At the r2SCAN+U with independent particles and HSE06's gap, where absorption reaches 1 per μm level, CaFeScO4 (P2_1/m, monoclinic) (gap: HSE06, wavelength: 193, thickness: 500) (remark: 0.48 eV above the gap) shows an absorption onset (α = 1 μm⁻¹) of 3.43 eV.

According to r2SCAN+U with independent particles and HSE06's gap, where absorption reaches 1 per μm, monoclinic bismuth chromite (gap: HSE06, wavelength: 193, thickness: 500) (remark: by direct transitions alone, 0.59 eV above the indirect gap) has an absorption onset (α = 1 μm⁻¹) of 3.50 eV.

At the r2SCAN+rVV10 with independent particles and HSE06's gap, where absorption reaches 1 per μm level, PtSnSe (R3, rhombohedral) (gap: HSE06, wavelength: 589, thickness: 500) (remark: by direct transitions alone, 0.31 eV above the indirect gap) shows an absorption onset (α = 1 μm⁻¹) of 1.20 eV.

At the r2SCAN with independent particles and r2SCANh's gap, where absorption reaches 1 per μm level, LaAgTi2O6 (Cmmm) (gap: own, wavelength: 589, thickness: 500) shows an absorption onset (α = 1 μm⁻¹) of 3.18 eV.

At the r2SCAN with independent particles and PBE0's gap, where absorption reaches 1 per μm level, Ra2LuTaO6 (Fm-3m, cubic) (gap: own, wavelength: 266, thickness: 500) shows an absorption onset (α = 1 μm⁻¹) of 5.91 eV.

At the r2SCAN with independent particles and HSE06's gap, where absorption reaches 1 per μm level, Pb2TiO4 (P42/mbc) (remark: by direct transitions alone, 0.32 eV above the indirect gap) shows an absorption onset (α = 1 μm⁻¹) of 3.03 eV.

According to r2SCAN+rVV10 with independent particles and HSE06's gap, where absorption reaches 1 per μm, Rb2Te2 (P6_3/mmc, hexagonal) has an absorption onset (α = 1 μm⁻¹) of 1.62 eV.

At the r2SCAN+rVV10 with independent particles and HSE06's gap, where absorption reaches 1 per μm level, Lu2ZnS4 (P-3m1, trigonal) (gap: HSE06, wavelength: 589, thickness: 500) (remark: 1.35 eV above the gap) shows an absorption onset (α = 1 μm⁻¹) of 3.23 eV.